According to r2SCAN, an O atom (bonded to 1 In, 1 Ga and 1 Zn; to 1 In, 1 Ga and 2 Zn without the defect; 2.53 Å from the defect) at an O vacancy holding two H (charge 0; as two H on metals; the missing O was bonded to 1 In, 1 Ga and 1 Zn; nearest metals Zn at 2.1 Å, In at 2.1 Å, Zn at 2.7 Å, Ga at 3.0 Å and Ga at 3.1 Å) in amorphous InGaZnO4 cooled from the melt at 3 K/ps (remark: such values missed their lab check; a learned potential made the glass) has a quadrupole coupling C_Q of ¹⁷O of 4.46 MHz and a field-gradient asymmetry η of 0.79.